transition-state theory on optB88-vdW//r2SCAN+rVV10 predicts that the reaction O-H* + Ru(acac)2(CO)2 → O-Ru(acac)(CO)2* + Hacac (Ru(acac)2(CO)2 = bis(acetylacetonato)dicarbonylruthenium) at a full inhibitor layer of (dimethylamino)trimethylsilane (bound by SiMe3(NMe2) + H* → SiC3H9* + C2H7N; 0.7 per nm²) on model SiOCH: methylated a-SiO2, 2.8 Si-CH3 nm⁻², 1.4 OH nm⁻² (A = 1.45 nm², P = 10 Pa) (remark: not checked against measurements; from a constrained structure, not a true saddle; one patch of a glass that a learned potential made; the slab may have a lower form; the top may be a constrained point on the way into the layer; with estimated vibrations) has a log10 of the site-normalised net rate (s⁻¹) at 150 °C, parallel reactions not considered of -15.3, a log10 of the site-normalised net rate (s⁻¹) at 250 °C, parallel reactions not considered of -12.8 and a log10 of the site-normalised net rate (s⁻¹) at 350 °C, parallel reactions not considered of -11.3.